Q: What does r2SCAN+SOC give for a (10-10) slab of IrPdRh (P-3m1, trigonal) (thickness t = 4.7 Å) (remark: doubtful: it includes the strain energy of another functional's geometry)?
A: The surface energy per unit area is 2.31 J/m^2.